DFT results

At the PBEsol level, arsenopyrite-type FeAsTe (remark: without LO-TO splitting) shows a highest-frequency Γ mode without LO–TO splitting of 332 cm-1.
According to r²SCAN, tetragonal LiAgGa$_2$Te$_4$ in I-4, no. 82 (remark: without LO-TO splitting) has a highest-frequency Γ mode without LO–TO splitting of 314 cm-1.
According to r²SCAN, Hf3ZrN2 in Amm2 (on the lattice of ZrTi3N2) (remark: without LO-TO splitting) has a highest-frequency Γ mode without LO–TO splitting of 773 cm-1.
According to MACE-MPA-0+D3(BJ) (machine-learned potential), hexagonal RbZnP in P-6m2, no. 187 (remark: without LO-TO splitting) has a highest-frequency Γ mode without LO–TO splitting of 295 cm-1.
According to r²SCAN, AgAl4 in I4/mmm (remark: without LO-TO splitting) has a highest-frequency Γ mode without LO–TO splitting of 343 cm-1.
According to BEEF-vdW, rhombohedral H$_3$SBr in R3m, no. 160 (uniaxially strained by +3% along [1-100]) (remark: doubtful: it relaxed to a cell whose proportions differ from the given one's by over 8%; without LO-TO splitting) has a highest-frequency Γ mode without LO–TO splitting of 2191 cm-1.
According to SevenNet-l3i5 (machine-learned potential), monoclinic In$_5$Ga in C2/m, no. 12 (remark: without LO-TO splitting) has a highest-frequency Γ mode without LO–TO splitting of 86 cm-1.
According to PET-OMat-S (machine-learned potential), La2Pt in I4/mcm (remark: without LO-TO splitting) has a highest-frequency Γ mode without LO–TO splitting of 116 cm-1.
At the HSE06 level, monoclinic InBiO$_4$ in P2/c, no. 13 (remark: without LO-TO splitting) shows a highest-frequency Γ mode without LO–TO splitting of 693 cm-1.
At the HSE06 level, TaIrNi in Imm2 (remark: without LO-TO splitting) shows a highest-frequency Γ mode without LO–TO splitting of 229 cm-1.
According to r²SCAN, TiN (remark: without LO-TO splitting) has a highest-frequency Γ mode without LO–TO splitting of 523 cm-1.
According to EAM (force field), monoclinic TaWAl$_2$ in Pm, no. 6 (remark: doubtful: it relaxed to a cell whose proportions differ from the given one's by over 8%; without LO-TO splitting) has a highest-frequency Γ mode without LO–TO splitting of 281 cm-1.
According to PBEsol, CrAs2 in P-6m2 (remark: without LO-TO splitting) has a highest-frequency Γ mode without LO–TO splitting of 351 cm-1.
At the AM05 level, tetragonal AuAlS$_2$ in I4/mcm, no. 140 (cell parameters taken from InAlS$_2$) (remark: without LO-TO splitting) shows a highest-frequency Γ mode without LO–TO splitting of 476 cm-1.
At the HSE06 level, stannite-type CuMn2InSe4 in I-42m (-2.25% biaxial strain in the (001) plane, other dimensions held) (remark: without LO-TO splitting) shows a highest-frequency Γ mode without LO–TO splitting of 241 cm-1.
According to PBEsol, half-Heusler TaPtGa (remark: without LO-TO splitting) has a highest-frequency Γ mode without LO–TO splitting of 201 cm-1.
At the PET-OMat-S (machine-learned potential) level, hexagonal Fe$_3$N in P6$_3$22, no. 182 (remark: without LO-TO splitting) shows a highest-frequency Γ mode without LO–TO splitting of 513 cm-1.
At the PET-OMat-S (machine-learned potential) level, Sr4CaTe5 in I4/mmm (remark: without LO-TO splitting) shows a highest-frequency Γ mode without LO–TO splitting of 166 cm-1.
At the PBEsol level, Sc2Se2Te in Immm (remark: without LO-TO splitting) shows a highest-frequency Γ mode without LO–TO splitting of 253 cm-1.
At the r²SCAN level, tetragonal MgSc$_2$Pd$_3$ in P4/mmm, no. 123 ([110] axis strained by +3.6%, remaining dimensions unchanged) (remark: without LO-TO splitting) shows a highest-frequency Γ mode without LO–TO splitting of 268 cm-1.
According to r²SCAN, trigonal MgLaCuP$_2$ in P3m1, no. 156 (remark: without LO-TO splitting) has a highest-frequency Γ mode without LO–TO splitting of 375 cm-1.
At the r²SCAN level, Cs3RbAu2P2 in Pm (-3% biaxial strain in the (001) plane) (remark: without LO-TO splitting) shows a highest-frequency Γ mode without LO–TO splitting of 304 cm-1.
According to PBEsol, vacancy-ordered double perovskite Cs$_2$TeBr$_6$ (remark: without LO-TO splitting) has a highest-frequency Γ mode without LO–TO splitting of 193 cm-1.
At the PET-MAD-S 1.6 (machine-learned potential) level, orthorhombic Hf$_2$SnGeO$_8$ in Cmmm, no. 65 (remark: without LO-TO splitting) shows a highest-frequency Γ mode without LO–TO splitting of 802 cm-1.
At the r²SCAN+D3(BJ) level, monoclinic BiSbAlS$_4$Cl in Cm, no. 8 (remark: without LO-TO splitting) shows a highest-frequency Γ mode without LO–TO splitting of 364 cm-1.
According to PBEsol, hexagonal Ti$_6$InSi in P-6m2, no. 187 (remark: without LO-TO splitting) has a highest-frequency Γ mode without LO–TO splitting of 281 cm-1.
According to MACE-MPA-0 (machine-learned potential), Cu5Si in R32 (on the lattice of Cu5Ge) (remark: without LO-TO splitting) has a highest-frequency Γ mode without LO–TO splitting of 234 cm-1.
At the HSE06 level, Pd2AuZn3 in P4/mmm (at 5 GPa) (remark: without LO-TO splitting) shows a highest-frequency Γ mode without LO–TO splitting of 211 cm-1.
According to r²SCAN, Sn8SSe3Te4 in R-3m (remark: without LO-TO splitting) has a highest-frequency Γ mode without LO–TO splitting of 144 cm-1.
According to PBEsol, Pd2AgGa in I4/mmm (remark: without LO-TO splitting) has a highest-frequency Γ mode without LO–TO splitting of 216 cm-1.
According to rVV10, rhombohedral VSe$_2$ in R-3m, no. 166 (remark: without LO-TO splitting) has a highest-frequency Γ mode without LO–TO splitting of 315 cm-1.
According to PET-MAD-S 1.6 (machine-learned potential), rhombohedral BaCaF$_2$ in R-3m, no. 166 (remark: without LO-TO splitting) has a highest-frequency Γ mode without LO–TO splitting of 307 cm-1.